Within DFT-r2SCAN, an O vacancy with added 2 F near the interface of amorphous SiO2 on amorphous InGaZnO4 (6.4 Å into the amorphous InGaZnO4 from interface 1) (remark: one site in one model; a nearby site is lower; a lower state of another sort isn't counted; a lower structure may be missing; not checked against measurements) is found to have a binding energy (positive if bound) relative to 2 free F atoms (Fermi level at the VBM of amorphous InGaZnO4) of 6.48 eV, a binding energy (positive if bound) relative to 2 free F atoms (Fermi level at mid-gap of amorphous InGaZnO4) of 7.99 eV and a binding energy (positive if bound) relative to 2 free F atoms (Fermi level at the CBM of amorphous InGaZnO4) of 9.50 eV.
Within DFT-r2SCAN, an O vacancy with added 2 F near the interface of amorphous Al2O3 on amorphous InGaZnO4 (5.1 Å into the amorphous Al2O3 from interface 1) (remark: one site in one model; a nearby site is lower; a lower state of another sort isn't counted; a lower structure may be missing; not checked against measurements) is found to have a binding energy (positive if bound) relative to 2 free F atoms (Fermi level at the VBM of amorphous InGaZnO4) of 7.37 eV, a binding energy (positive if bound) relative to 2 free F atoms (Fermi level at mid-gap of amorphous InGaZnO4) of 8.88 eV and a binding energy (positive if bound) relative to 2 free F atoms (Fermi level at the CBM of amorphous InGaZnO4) of 10.39 eV.